DFT results

GGA-PBEsol run on caesium hexachloroniobate(V) (R-3m), Hf at the Nb position, 1-in-4 replacement finished: cell spin magnetic moment = 0.998 μ_B, largest atomic spin magnetic moment = 0.100 μ_B
LDA run on RbYIn2I6 (R3), neutral Y interstitial, 30-atom cell finished: cell spin magnetic moment = 0.990 μ_B, largest atomic spin magnetic moment = 0.293 μ_B
GGA-PBEsol run on nickel oxide (Ni5O8) (R-3m), neutral interstitial O, 26-site supercell (remark: doubtful: a reported test of magnetic order or of stability may not show what is said of it) finished: cell spin magnetic moment = 3.865 μ_B
GGA-PBEsol run on ordered In0.25Al0.75P0.25As0.75 (P3m1), neutral vacant As site (site 2 of 3), 32-site supercell (remark: doubtful: the moment doesn't fit the electron count, so bands are partly filled on this k-mesh) finished: cell spin magnetic moment = 0.778 μ_B, largest atomic spin magnetic moment = 0.070 μ_B
LMBJ run on chalcopyrite CuBSe2 (I-42d), Pd substituting for Cu, 25% Pd finished: cell spin magnetic moment = 1 μ_B, largest atomic spin magnetic moment = 0.492 μ_B
LDA run on Ga2SiS (I-42d), Ge at the Ga position, 1-in-20 replacement (remark: doubtful: the moment doesn't fit the electron count, so bands are partly filled on this k-mesh) finished: cell spin magnetic moment = 0.720 μ_B, largest atomic spin magnetic moment = 0.087 μ_B
r²SCAN run on Ti3Co2 intermetallic (P4/mmm), Ir at the Co position (13-fold site), 1-in-16 replacement (remark: doubtful) finished: cell spin magnetic moment = 12.38 μ_B
r²SCAN run on Sr4N2HBr (R-3m), S at the N position, 1-in-8 replacement (remark: doubtful) finished: cell spin magnetic moment = 0.182 μ_B, largest atomic spin magnetic moment = 0.009 μ_B
r²SCAN run on rubidium sodium gold oxide (RbNa2AuO2) (Pnnm), Ca at the Na position, 1-in-16 replacement (remark: doubtful) finished: cell spin magnetic moment = 0.000 μ_B, largest atomic spin magnetic moment = 0.000 μ_B
GGA-PBEsol run on rubidium silver bromide (Rb2AgBr3) (Pnma), Pt at the Ag position, 1-in-8 replacement finished: cell spin magnetic moment = 1 μ_B, largest atomic spin magnetic moment = 0.570 μ_B
LDA run on GeSiN2O (Cc), Ga at the Si position, Ga doping level: 16.7% finished: cell spin magnetic moment = 1 μ_B, largest atomic spin magnetic moment = 0.118 μ_B
GGA-PBEsol run on barium lanthanum palladium oxide (BaLa2PdO5) (P4/mbm), In at the Pd position, 1-in-4 replacement finished: cell spin magnetic moment = 0.926 μ_B, largest atomic spin magnetic moment = 0.217 μ_B
r2SCAN+D3(BJ) run on In2GaPAs2 (P3m1), neutral vacant Ga site (next to 3 As and 1 P), 48-site supercell (remark: doubtful: the moment doesn't fit the electron count, so bands are partly filled on this k-mesh) finished: cell spin magnetic moment = 1.649 μ_B, largest atomic spin magnetic moment = 0.215 μ_B
r²SCAN run on cubic zirconium pyrovanadate (Pa-3), Ga at the Zr position, 1-in-4 replacement finished: cell spin magnetic moment = 1 μ_B, largest atomic spin magnetic moment = 0.103 μ_B
MS0 run on ordered K0.5Na0.5MgBi (P4mm), neutral Mg antisite on the Na site, 24-site supercell (remark: doubtful) finished: cell spin magnetic moment = 0.150 μ_B, largest atomic spin magnetic moment = 0.013 μ_B
LDA run on 1T-hafnium(IV) sulfide, Fe at the Hf position, 1-in-9 replacement finished: cell spin magnetic moment = 2.001 μ_B, largest atomic spin magnetic moment = 1.832 μ_B
r2SCAN-L run on TaPO5 (P4/nmm), neutral vacant P site, 28-site supercell finished: cell spin magnetic moment = 5 μ_B
TASK run on silver lead tin chloride (Ag2PbSnCl6) (R3), neutral vacant Ag site (site 1 of 2), 30-site supercell finished: cell spin magnetic moment = 1.008 μ_B, largest atomic spin magnetic moment = 0.363 μ_B
LDA+U run on tin titanium oxide (Sn2TiO4) (P4_2/mbc), Mn at the Sn position, 1-in-8 replacement finished: cell spin magnetic moment = 5 μ_B, largest atomic spin magnetic moment = 4.686 μ_B
vdW-DF run on ordered Cd0.6Hg0.4Se0.8Te0.2 (P1), Cu at the Hg position (next to 2 Se and 2 Te), 1-in-6 replacement (remark: doubtful) finished: cell spin magnetic moment = 0.236 μ_B, largest atomic spin magnetic moment = 0.059 μ_B
r²SCAN run on HfPt2S3Se3, N at the S position (site 2 of 3) in a sheet, 1-in-9 replacement finished: cell spin magnetic moment = 1 μ_B
LDA run on ordered Cd0.4Zn0.6O (Imm2), Cu at the Zn position (site 1 of 2), 1-in-9 replacement finished: cell spin magnetic moment = 1.042 μ_B, largest atomic spin magnetic moment = 0.527 μ_B
r²SCAN run on SbPbF7 (P-1), In at the Pb position, 1-in-4 replacement finished: cell spin magnetic moment = 1 μ_B, largest atomic spin magnetic moment = 0.227 μ_B
GGA-PBEsol run on ScAg2CoF7 (Imma), Ca substituting for Sc, 1 in 4 (remark: not the ground state; doubtful: the cell isn't fully relaxed) finished: cell spin magnetic moment = 13 μ_B, largest atomic spin magnetic moment = 2.740 μ_B
GGA-PBEsol run on VPt2SSe5, neutral vacant Se site (site 5 of 5) in a sheet, 27-site supercell (remark: doubtful: the moment doesn't fit the electron count, so bands are partly filled on this k-mesh) finished: cell spin magnetic moment = 2.527 μ_B, largest atomic spin magnetic moment = 0.918 μ_B
r²SCAN run on ordered InAs0.625Sb0.375 (Pm), Ti at the In position (site 8 of 8), 1-in-16 replacement finished: cell spin magnetic moment = 0.926 μ_B, largest atomic spin magnetic moment = 0.817 μ_B
r2SCAN+rVV10 run on rubidium iron iodide (Rb2FeI4) (P2_1), neutral vacant I site (site 1 of 4), 28-site supercell finished: cell spin magnetic moment = 15 μ_B, largest atomic spin magnetic moment = 3.440 μ_B
GGA-PBEsol run on NiTeO4 (P2_1/c), F at the O position (next to 2 Ni and 1 Te), 1-in-24 replacement (remark: doubtful: the moment doesn't fit the electron count, so bands are partly filled on this k-mesh) finished: cell spin magnetic moment = 0.721 μ_B, largest atomic spin magnetic moment = 1.453 μ_B
GGA-PBEsol run on Bi3Te2S (P-3m1), W at the Bi position (next to 3 S), W doping level: 4.17% (remark: doubtful: the moment doesn't fit the electron count, so bands are partly filled on this k-mesh) finished: cell spin magnetic moment = 2.333 μ_B, largest atomic spin magnetic moment = 1.407 μ_B
vdW-DF-C09 run on BaLaNO (Pmc2_1), neutral vacant N site, 32-site supercell finished: cell spin magnetic moment = 1 μ_B, largest atomic spin magnetic moment = 0.135 μ_B
SCAN+rVV10 run on rubidium potassium magnesium chloride (RbKMgCl4) (I4mm), Bi at the Mg position, 1-in-5 replacement finished: cell spin magnetic moment = 0.999 μ_B, largest atomic spin magnetic moment = 0.418 μ_B
r²SCAN run on chalcopyrite magnesium germanium diphosphide, Mn at the Mg position, 1-in-8 replacement finished: cell spin magnetic moment = 5.001 μ_B, largest atomic spin magnetic moment = 4.232 μ_B